Simulation summary

## Al substituting for Co at the Σ3 (112)[1-10] symmetric tilt grain boundary in fluorite CoSi2, substituting for Co 1.0 Å from the boundary plane, one solute atom per 1.04 nm²
r²SCAN results
remark: not checked against measurements; the solute relaxes over 1 Å off that site
energy change on moving the solute from a substitutional site in bulk CoSi2 to the segregation site: 0.49 eV